1. AlSb [#136], (1 0 0) surface plane, t<sub>film</sub> = 11.2 Å: BLYP theoretical energy gap 0.34 eV [measured: bulk AlSb (F-43m): band gap 1.6 eV (300 K)]
2. Ba2Ca3Ag2 [C2/m], (110) surface, 12.6 Å film: PET-MAD-S 1.6 (machine-learned potential) surface energy per unit area 0.56 J/m2
3. Be<sub>17</sub>Hf<sub>2</sub> [#166], neutral Be vacancy (V<sub>Be</sub>) (10-fold site), 38-atom simulation cell, Be-rich chemical potentials: r2SCAN+SOC E<sub>form</sub> 2.06 eV
4. CaF2-type NiSi<sub>2</sub>, (3 1 1) surface plane, t<sub>film</sub> = 14.6 Å: DFT (PBEsol) average DOS within approximately ±0.2 eV of the Fermi level 0.208 states/eV per atom
5. Ca2Pd3Sb2 [C2/m]: DFT (r2SCAN) cell length a 10.90 angstrom, b 4.346 angstrom, unit-cell parameter c 6.980 angstrom, density 7.012 g/cc, mean nearest-neighbor separation 2.820 angstrom, β (conventional cell) 112.9 °
6. Co7ReFe8 [I4/mmm], close pair: r2SCAN+rVV10 average DOS within approximately ±0.4 eV of the Fermi level 0.451 states/eV per atom, spin polarization near the Fermi level -25.64 %, net μ<sub>spin</sub> per cell 73.56 μB, largest local magnetic moment (spin contribution) 3.151 μB
7. ScNi<sub>5</sub>Al<sub>4</sub> [#123], (1 1 0) surface plane, t<sub>film</sub> = 6.1 Å: DFT (r2SCAN) average DOS within approximately ±0.2 eV of the Fermi level 0.553 states/eV per atom
8. K<sub>2</sub>MnHgCl<sub>6</sub> [#2], I substitutional on Cl (I<sub>Cl</sub>) (site 2 of 3), 1/18 substitution: hybrid DFT (HSE06) (remark: not the ground state; doubtful: this method may have relaxed the cell to another structure than the given one) theoretical max. energy gap near E<sub>F</sub> 2.812 eV, theoretical energy gap between occupied and unoccupied states 2.812 eV